crystal	symmetry	case	method	remark	formation energy [eV]
Si5C4Ge	I-4	neutral Ge-on-Si antisite (4-fold site), 40-atom cell, from the pure elements	DFT-PBEsol	doubtful: it includes the strain energy of another functional's geometry	1.07